## Pnnm CrB4(001) on I4122 CdAs2(110)
r2SCAN+rVV10 with HSE06 band edges results
remark: this method failed a lab check: a barrier's change between two metals on one substrate
φBn: 0.30 eV
φBp: 0.61 eV

## hexagonal ZrNi3(0001) on cubic InSb(111)A
r2SCAN+rVV10 with HSE06 band edges results
remark: this method failed a lab check: a barrier's change between two metals on one substrate
φBn: 0.04 eV
φBp: 0.05 eV

## HfMo2 on 6H-SiC(000-1)
r2SCAN with HSE06 band edges results
remark: this method failed its lab check
φBn: 1.37 eV
φBp: 1.54 eV

## Rh(111) on ZnGa2O4(001) (spinel structure)
r2SCAN+rVV10 with HSE06 band edges results
φBn: 1.38 eV